When tetragonal Ti₂Rh₂BiAs (P4̄m2, no. 115) is calculated with HSE06, the lowest optical phonon at the zone centre (negative if imaginary) is 97.90 cm⁻¹.